Formula & Space group & System & Functional & Distance from W to C (the 3 nearest C) [Å] & Stretching force constant between W and C (the 3 nearest C) [eV/Å²] & Distance from W to Si (the 3 nearest Si) [Å] & Stretching force constant between W and Si (the 3 nearest Si) [eV/Å²] & Distance from W to C (the 4th to 6th nearest C) [Å] & Stretching force constant between W and C (the 4th to 6th nearest C) [eV/Å²] \\
\hline
4H-SiC & P63mc & interstitial W, 4H polytype, neutral & r2SCAN & 2.20 & 15.2 & 2.23 & 18.0 & 2.33 & 6.4 \\